Computed values

Within DFT (PBEsol), the Sr_i^× defect in ordered Ba0.75Sr0.25Au [Im-3m, cubic] (32-atom supercell, referenced to the pure elements) is found to have a formation energy E_f of 2.53 eV.